Calculated properties

crystal & system & theory & remark & result \\
\hline
amorphous HfO2 with 6.7 OH per nm² & reaction Mo(NMe2)4 → Mo(NMe2)3* + NMe2* (Mo(NMe2)4 = tetrakis(dimethylamido)molybdenum), 1.19 nm² cell, gas at 10 Pa & transition-state theory on HSE06-D3(BJ)//r2SCAN+rVV10 & r2SCAN+rVV10 missed its lab check on sticking probabilities; a lower path may exist; a spin crossing wasn't calculated; a structure isn't fully relaxed; crowded by its periodic images; one patch of a glass that a learned potential made; other bonds change too; the path was followed in a higher electronic state; with estimated vibrations & log10 of the rate constant of the reaction from the adsorbed state in s⁻¹ (250 °C) -1.0 \\
bare TiN(100) surface & bis(ethylcyclopentadienyl)ruthenium adsorbed on a full inhibitor layer of benzaldehyde (bound by benzaldehyde → benzaldehyde*; 2.2 per nm²), at a gas pressure of 10 Pa, in a 1.78 nm² simulation cell & transition-state theory on optB88-vdW//r2SCAN+rVV10 & not checked against measurements; with estimated vibrations & log10 of the equilibrium fractional coverage by the intact molecule, ignoring reactions (250 °C) -5.0 \\
amorphous SiO2 with 4.1 OH per nm² & reaction O-[C3H9Si]* + Co(iPr-amd)2 → O-Co(iPr-amd)* + [C3H9Si]iPr-amd (Co(iPr-amd)2 = bis(N,N'-diisopropylacetamidinato)cobalt) at a full inhibitor layer of (dimethylamino)trimethylsilane (bound by SiMe3(NMe2) + H* → SiC3H9* + C2H7N; 2.8 per nm²), less one molecule per cell,, 1.45 nm² cell & r2SCAN+rVV10 & not checked against measurements; a higher saddle may lie on the way; an unconfirmed saddle; one patch of a glass that a learned potential made; the slab has a lower form & transition-state energy (relative to the separated reactants) 2.48 eV; activation barrier (from the adsorbed state) 3.30 eV \\
bare Ru(0001) & bis(acetylacetonato)dicarbonylruthenium adsorbed on a full inhibitor layer of acetic acid (bound by AcOH → C2H3O2* + ½ H2; 7.6 per nm²), less one molecule per cell,, 1.57 nm² cell & optB88-vdW//r2SCAN+rVV10 & not checked against measurements & molecular adsorption energy (negative if bound) -1.10 eV \\
pristine Co(0001) & reaction C6H9* + H2 → hexyne + H* at a full inhibitor layer of 3-hexyne (bound by hexyne → C6H9* + ½ H2; 3.4 per nm²), 1.47 nm² periodic slab model & optB88-vdW//r2SCAN+rVV10 & r2SCAN+rVV10 missed its lab check on layers' densities and losses; a higher saddle may lie on the way; a lower path may exist & transition-state energy (relative to the separated reactants) -0.16 eV; largest barrier from a minimum on the path itself 0.29 eV \\
bare W(110) & reaction TaCl5 → TaCl4* + Cl* at a full inhibitor layer of aniline (bound by aniline → C6H6N* + ½ H2; 2.7 per nm²), less one molecule per cell,, 1.48 nm² cell, gas at 10 Pa & transition-state theory on rev-vdW-DF2//r2SCAN+rVV10 & not checked against measurements; with estimated vibrations & Arrhenius activation energy of the reaction from the adsorbed state (400 °C) 0.63 eV; log10 of the rate constant of the reaction from the adsorbed state in s⁻¹ (400 °C) 8.5; log10 of the reverse rate constant in s⁻¹ (400 °C) 12.7; log10 of the forward rate per site in s⁻¹, ignoring the reverse reaction (400 °C) 4.0 \\
amorphous MoO$_3$ with an OH density of 4.1 nm⁻², as a model of native Mo oxide & reaction Ru(tmm)(CO)3 → Ru(tmm)(CO)2* + CO (Ru(tmm)(CO)3 = tricarbonyl(trimethylenemethane)ruthenium) at a full inhibitor layer of acetic acid (bound by AcOH + OH* → C2H3O2* + H2O; 4.1 per nm²), at a gas pressure of 10 Pa, in a 1.46 nm² simulation cell & transition-state theory on HSE06-D3(BJ)//r2SCAN+rVV10 & not checked against measurements; a structure isn't fully relaxed; from a constrained structure, not a true saddle; one patch of a glass that a learned potential made; the reference layer relaxed to a lower form; with estimated vibrations & log10 of the rate constant of the reaction from the adsorbed state in s⁻¹ (250 °C) -2.2; log10 of the reverse rate constant in s⁻¹ (250 °C) 7.4 \\
amorphous Si$_3$N$_4$ bearing 4.3 fluorine atoms and 4.3 NH groups per square nanometer & reaction Hf(NEtMe)4 → Hf(NEtMe)3* + NEtMe* (opening one of the surface's Si-N bonds; Hf(NEtMe)4 = tetrakis(ethylmethylamido)hafnium), 1.16 nm² periodic slab model & r2SCAN+rVV10 & its edge-sharing tetrahedra may be unusually reactive; one patch of a glass that a learned potential made; the slab has a lower form & length of the new Hf-N bond in the product 2.09 Å; length of the new N-Si bond in the product 1.70 Å \\
clean (001) surface of C54-TiSi$_2$ & reaction MoCl5 → MoCl4* + Cl* at a full inhibitor layer of bis(dimethylamino)dimethylsilane (bound by SiMe2(NMe2)2 → SiC4H12N* + C2H6N*; 1.3 per nm²), at a gas pressure of 10 Pa, in a 1.57 nm² simulation cell & transition-state theory on r2SCAN+rVV10 & not checked against measurements; from a constrained structure, not a true saddle; other bonds change too; the inhibitors move aside, over an unknown barrier; the slab has a lower form; with estimated vibrations & log10 of the reverse rate constant in s⁻¹ (400 °C) 11.1 \\
amorphous Al2O3 with 7.2 OH per nm², carrying the product of O-H* + MoO2Br2 → O-MoO2Br* + HBr & reaction MoO2Br* + H2 → MoHOBr(OH)*, 1.11 nm² cell & rev-vdW-DF2//r2SCAN+rVV10 & not checked against measurements; one patch of a glass that a learned potential made; the slab has a lower form & activation barrier (from the adsorbed state) 1.74 eV; transition-state energy (relative to the separated reactants) 1.64 eV; reaction energy (from the separated reactants to the adsorbed products) 0.46 eV \\
pristine Cu(111) & reaction C4H9S* + H2 → Et2S + H* at a full inhibitor layer of diethyl sulfide (bound by Et2S → C4H9S* + ½ H2; 2.7 per nm²), at a gas pressure of 10 Pa, in a 1.48 nm² simulation cell & transition-state theory on optB88-vdW//r2SCAN+rVV10 & r2SCAN+rVV10 missed its lab check on layers' densities and losses & log10 of the reverse rate constant in s⁻¹ (250 °C) -0.5; log10 of the reaction probability per collision (250 °C) -8.8 \\
amorphous WO3 with 4.1 OH per nm² (a model of tungsten's native oxide), carrying the product of O-H* + MoCp2H2 → O-MoH2(C5H5)* + CpH & H2 adsorbed, at a gas pressure of 10 Pa, in a 1.46 nm² simulation cell & transition-state theory on optB88-vdW//r2SCAN+rVV10 & not checked against measurements; one patch of a glass that a learned potential made & log10 of the equilibrium fractional coverage by the intact molecule, ignoring reactions (250 °C) -7.9 \\
hydroxylated hexagonal La2O3(0001), with 10.0 OH per nm² & reaction O-H* + MoF6 → O-MoF5* + HF (with that O pulled off the surface in the product's settled form), 1.20 nm² cell & HSE06-D3(BJ)//r2SCAN+rVV10 & r2SCAN+rVV10 missed its lab check on barriers; a higher saddle may lie on the way; an unconfirmed saddle; includes a surface proton's move; the slab has a lower form; the surface has many forms, and lower ones may exist & activation barrier (from the adsorbed state) 1.89 eV \\
pristine Mo(110) & Mo(CO)6 adsorbed on a full inhibitor layer of 2,2,6,6-tetramethyl-3,5-heptanedione (enol) (bound by Hthd → C11H19O2* + ½ H2; 1.3 per nm²), at a gas pressure of 10 Pa, in a 1.54 nm² simulation cell & transition-state theory on r2SCAN+rVV10 & not checked against measurements; it binds more strongly between the inhibitors; with estimated vibrations & log10 of the equilibrium fractional coverage by the intact molecule, ignoring reactions (250 °C) -10.3 \\